DFT results

* an O vacancy near the interface of SiO2 on 4H-SiC(11-20), 0.6 Å into the amorphous SiO2 from interface 2, at a site bonded to 1 C + 1 Si: DFT-r2SCAN (remark: one site in one model; the same calculation in HSE06 missed its lab check) (+1/0) charge transition level above the VBM of 4H-SiC 0.73 eV
* a Si dangling bond (backed by three C) with N in place of the Si near the interface of Al2O3 on 4H-SiC(0001), 0.9 Å into the 4H-SiC from interface 1, the Si face, (0001), of 4H-SiC against Al2O3: HISS (remark: one site in one model; a metastable level in HSE06; the same calculation in HSE06 missed its lab check) (0/-1) charge transition level above the VBM of 4H-SiC 3.42 eV, (-1/-2) charge transition level above the VBM of 4H-SiC 3.50 eV